AlB2-type VB2 [P6/mmm], averaged over orientations, single crystal with fully diffuse surfaces by RPBE + a Boltzmann size-effect model (remark: not checked against measurements; its bulk resistivity comes from a calculation that missed its lab check) -> resistivity of a 5 nm wide square wire at 295 K 23.1 micro-ohm cm, resistivity of a 10 nm wide square wire at 295 K 15.7 micro-ohm cm, resistivity of a 20 nm wide square wire at 295 K 12.0 micro-ohm cm, resistivity of a 50 nm wide square wire at 295 K 9.94 micro-ohm cm
W2CoB2 [Immm], (111) top surface, current in that plane and perpendicular to [1-10], single crystal with fully diffuse surfaces by r²SCAN + a Boltzmann size-effect model (remark: not checked against measurements; its bulk resistivity comes from a calculation that missed its lab check) -> resistivity of a 5 nm wide square wire at 295 K 55.0 micro-ohm cm, resistivity of a 10 nm wide square wire at 295 K 38.8 micro-ohm cm, resistivity of a 20 nm wide square wire at 295 K 30.9 micro-ohm cm
L12 Pt3Ag [Pm-3m], (111) top surface, current along [10-1], single crystal with fully diffuse surfaces by r²SCAN + a Boltzmann size-effect model (remark: not checked against measurements; its bulk resistivity comes from a calculation that missed its lab check) -> resistivity of a 5 nm wide square wire at 295 K 20.2 micro-ohm cm, resistivity of a 10 nm wide square wire at 295 K 15.2 micro-ohm cm, resistivity of a 20 nm wide square wire at 295 K 12.4 micro-ohm cm
Pt2Mo-type VNi2 [Immm], (011) top surface, current in that plane and perpendicular to [100], single crystal with fully diffuse surfaces by r²SCAN + a Boltzmann size-effect model (remark: not checked against measurements; its bulk resistivity comes from a calculation that missed its lab check) -> resistivity of a 5 nm wide square wire at 295 K 86.9 micro-ohm cm, resistivity of a 10 nm wide square wire at 295 K 61.6 micro-ohm cm, resistivity of a 20 nm wide square wire at 295 K 49.2 micro-ohm cm
hexagonal ReB2 [P63/mmc], averaged over orientations, single crystal with fully diffuse surfaces by r²SCAN + spin-orbit coupling + a Boltzmann size-effect model (remark: not checked against measurements; its bulk resistivity comes from a calculation that missed its lab check) -> resistivity of a 5 nm wide square wire at 295 K 38.7 micro-ohm cm, resistivity of a 10 nm wide square wire at 295 K 24.1 micro-ohm cm, resistivity of a 20 nm wide square wire at 295 K 16.7 micro-ohm cm, resistivity of a 50 nm wide square wire at 295 K 12.3 micro-ohm cm
C54 TiGe2 [Fddd], averaged over orientations, single crystal with fully diffuse surfaces, with a the shortest axis and c the longest by PBEsol + a Boltzmann size-effect model (remark: not checked against measurements; its bulk resistivity comes from a calculation that missed its lab check) -> resistivity of a 5 nm wide square wire at 295 K 41.2 micro-ohm cm, resistivity of a 10 nm wide square wire at 295 K 27.0 micro-ohm cm, resistivity of a 20 nm wide square wire at 295 K 19.8 micro-ohm cm, resistivity of a 50 nm wide square wire at 295 K 15.6 micro-ohm cm
LaPd [Cmcm], (110) top surface, current in that plane and perpendicular to [001], single crystal with fully diffuse surfaces by r²SCAN + a Boltzmann size-effect model (remark: not checked against measurements; its bulk resistivity comes from a calculation that missed its lab check) -> resistivity of a 5 nm wide square wire at 295 K 67.7 micro-ohm cm, resistivity of a 10 nm wide square wire at 295 K 47.6 micro-ohm cm, resistivity of a 20 nm wide square wire at 295 K 38.0 micro-ohm cm
half-Heusler MgAuSn [F-43m], averaged over orientations, single crystal with fully diffuse surfaces by r²SCAN + a Boltzmann size-effect model (remark: not checked against measurements; its bulk resistivity comes from a calculation that missed its lab check) -> resistivity of a 5 nm wide square wire at 295 K 30.6 micro-ohm cm, resistivity of a 10 nm wide square wire at 295 K 19.0 micro-ohm cm, resistivity of a 20 nm wide square wire at 295 K 13.0 micro-ohm cm, resistivity of a 50 nm wide square wire at 295 K 9.46 micro-ohm cm
CsCl-type RuSi, averaged over orientations, single crystal with fully diffuse surfaces by r²SCAN + a Boltzmann size-effect model (remark: not checked against measurements; its bulk resistivity comes from a calculation that missed its lab check) -> resistivity of a 5 nm wide square wire at 295 K 38.2 micro-ohm cm, resistivity of a 10 nm wide square wire at 295 K 21.6 micro-ohm cm, resistivity of a 20 nm wide square wire at 295 K 13.1 micro-ohm cm, resistivity of a 50 nm wide square wire at 295 K 7.77 micro-ohm cm
hcp Ca, (11-20) top surface, current in that plane and perpendicular to [0001], single crystal with fully diffuse surfaces by r²SCAN + a Boltzmann size-effect model (remark: not checked against measurements) -> resistivity of a 5 nm wide square wire at 295 K 41.8 micro-ohm cm, resistivity of a 10 nm wide square wire at 295 K 25.9 micro-ohm cm, resistivity of a 20 nm wide square wire at 295 K 17.5 micro-ohm cm
YAu2Si2 [I4/mmm], (001) top surface, current along [100], single crystal with fully diffuse surfaces by r²SCAN + a Boltzmann size-effect model (remark: not checked against measurements; its bulk resistivity comes from a calculation that missed its lab check) -> resistivity of a 5 nm wide square wire at 295 K 53.0 micro-ohm cm, resistivity of a 10 nm wide square wire at 295 K 35.3 micro-ohm cm, resistivity of a 20 nm wide square wire at 295 K 26.5 micro-ohm cm
L12 LuGa3, averaged over orientations, single crystal with fully diffuse surfaces by PBEsol + a Boltzmann size-effect model (remark: not checked against measurements; its bulk resistivity comes from a calculation that missed its lab check) -> resistivity of a 5 nm wide square wire at 295 K 29.7 micro-ohm cm, resistivity of a 10 nm wide square wire at 295 K 20.5 micro-ohm cm, resistivity of a 20 nm wide square wire at 295 K 15.9 micro-ohm cm, resistivity of a 50 nm wide square wire at 295 K 13.2 micro-ohm cm
CrB-type NbB [Cmcm], (111) top surface, current in that plane and perpendicular to [10-1], single crystal with fully diffuse surfaces by r²SCAN + a Boltzmann size-effect model (remark: not checked against measurements; its bulk resistivity comes from a calculation that missed its lab check) -> resistivity of a 5 nm wide square wire at 295 K 33.0 micro-ohm cm, resistivity of a 10 nm wide square wire at 295 K 21.0 micro-ohm cm, resistivity of a 20 nm wide square wire at 295 K 14.8 micro-ohm cm
Al2Y [Fd-3m], (001) top surface, current in that plane and perpendicular to [110], single crystal with fully diffuse surfaces by r²SCAN + a Boltzmann size-effect model (remark: not checked against measurements; its bulk resistivity comes from a calculation that missed its lab check) -> resistivity of a 5 nm wide square wire at 295 K 60.2 micro-ohm cm, resistivity of a 10 nm wide square wire at 295 K 44.8 micro-ohm cm, resistivity of a 20 nm wide square wire at 295 K 36.4 micro-ohm cm
LiRhIn2 [Fm-3m], averaged over orientations, single crystal with fully diffuse surfaces by PBEsol + a Boltzmann size-effect model (remark: not checked against measurements; its bulk resistivity comes from a calculation that missed its lab check) -> resistivity of a 5 nm wide square wire at 295 K 26.3 micro-ohm cm, resistivity of a 10 nm wide square wire at 295 K 17.2 micro-ohm cm, resistivity of a 20 nm wide square wire at 295 K 12.5 micro-ohm cm, resistivity of a 50 nm wide square wire at 295 K 9.86 micro-ohm cm
B2 RhBe, averaged over orientations, single crystal with fully diffuse surfaces by RPBE + a Boltzmann size-effect model (remark: not checked against measurements; its bulk resistivity comes from a calculation that missed its lab check) -> resistivity of a 5 nm wide square wire at 295 K 17.6 micro-ohm cm, resistivity of a 10 nm wide square wire at 295 K 12.0 micro-ohm cm, resistivity of a 20 nm wide square wire at 295 K 9.18 micro-ohm cm, resistivity of a 50 nm wide square wire at 295 K 7.57 micro-ohm cm